First-principles data

According to LAK on r2SCAN geometries, a Ga atom (bonded to 5 O; 3.17 Å from the defect) at interstitial H (charge -1; as a hydroxyl; nearest metals In at 2.4 Å, Zn at 2.5 Å, Ga at 2.6 Å, Zn at 2.9 Å and In at 3.0 Å) in InGaZnO<sub>4</sub> in the amorphous state (remark: such values missed their lab check; a learned potential made the glass; the structure isn't a minimum in HSE06; it may ionize in a larger cell; metals trap two of the electrons, and in HSE06 such forms are almost never as stable as charge +1) has a ⁷¹Ga quadrupolar coupling constant C_Q of -14.5 MHz.
According to DFT-r2SCAN, a Ga atom (neighbours O at 1.89, 1.92, 2.01 and 2.07 Å; H at 1.57 Å; nearest metal Ga at 2.92 Å; 1.57 Å from the defect) at an O vacancy holding one H (charge -1; as H on metal; the missing O was bonded to 3 Ga; nearest metals Ga at 1.7 Å, Ga at 1.9 Å, Ga at 2.2 Å, Ga at 2.7 Å and Ga at 3.2 Å) in Ga<sub>2</sub>O<sub>3</sub> in the amorphous state (remark: such values missed their lab check; a learned potential made the glass; metals trap two of the electrons, and in HSE06 such forms are almost never as stable as charge +1) has a ⁷¹Ga quadrupolar coupling constant C_Q of -26.4 MHz and a quadrupole asymmetry parameter η of 0.26.